ordered Ga1.5Al0.5O3 in P-1 | r²SCAN for the defects, against the other code's G0W0 band edges | n-type Fermi-level limit below the G₀W₀ conduction band edge -0.10 eV
SrGe2O5 in Cmce | r²SCAN for the defects, against the other code's G0W0 band edges | n-type Fermi-level limit below the G₀W₀ conduction band edge 0.57 eV